{"formula": "Zn4SeS3", "sg": "P-43m", "case": "interstitial O, an ordered alloy", "xc": "DFT-r2SCAN", "O–S nearest-neighbour bond length for charge +1 [angstrom]": 1.60, "O–S nearest-neighbour bond length for charge 0 [angstrom]": 1.67, "O–Zn nearest-neighbour bond length for charge -2 [angstrom]": 1.98}